Calculated properties

## AgRu(SO4)2 (C2/m)
DFT-r2SCAN results
electron occupation of the 4d subshell per silver atom: 9.9
DOS-weighted average of E − E_VBM over occupied Ag 4d states: -1.70 eV
electron occupation of the 4d subshell per ruthenium atom: 6.3
DOS-weighted average of E − E_VBM over occupied Ru 4d states: -2.29 eV
electron occupation of the 3p subshell per sulfur atom: 1.2
DOS-weighted average of E − E_VBM over occupied S 3p states: -8.26 eV